DFT results

## molybdenum ruthenium iridium oxide MoRuIrO6 (space group P3m1)
PET-OMat-S (machine-learned potential) results
isotropic shear modulus μ (Hill approximation): 118.7 GPa
Young's modulus (Voigt–Reuss–Hill average): 310.3 GPa
elastic stiffness c11: 407.4 GPa
elastic stiffness c12: 189.5 GPa
elastic stiffness c13: 193.6 GPa
elastic stiffness c33: 445.7 GPa

## KHI2 (space group I4/mcm)
r2SCAN meta-GGA results
theoretical density: 3.489 g/cc
nearest-neighbor distance averaged over all atoms: 2.357 Å
a-axis length: 8.045 Å
lattice parameter c: 8.647 Å
avg. distance from K to its 8 NNs: 3.692 Å

## Ba-Mg-Ag compound BaMgAg (space group P4/nmm)
r²SCAN+rVV10+SOC results
mean density of states in a window of roughly ±0.2 eV centred on EF: 0.788 states/eV per atom

## CsBe4P2As (space group P4/mmm)
DFT (PBEsol) results
ΔHf: -0.32 eV per atom

## CoFe3Cu (space group P2/m)
r2SCAN meta-GGA results
ΔHf: 0.08 eV per atom

## barium gold indium sulfide BaAu2InS4 (space group I222)
HISS results
mean density of states in a window of roughly ±0.2 eV centred on EF: 0.260 states/eV per atom

## Y2PdAg (space group P4/mmm), +2% biaxial strain in the (110) plane
optB88-vdW results
remark: doubtful
average band velocity magnitude at EF: 4.575 10⁵ m/s
E(ε) − E(0): 6.076 meV/atom

## Sr3VAsO8 (space group R3m)
PBEsol+U results
computed Eg^dir: 4.239 eV

## magnesium aluminum nitride Mg3AlN3 (space group P4/mmm)
HSE06 hybrid DFT results
remark: without LO-TO splitting
maximum zone-center phonon frequency (no LO-TO splitting): 1019 cm⁻¹

## cesium lithium zinc oxide CsLiZnO2 (space group I-4m2)
WC results
computed Eg: 2.49 eV

## BaRh2GaAs (space group I4mm)
HSE06 hybrid DFT results
computed Eg: 0.00 eV

## CsHS3 (space group P21)
DFT (PBEsol) results
cell volume per atom: 26.7 Å³/atom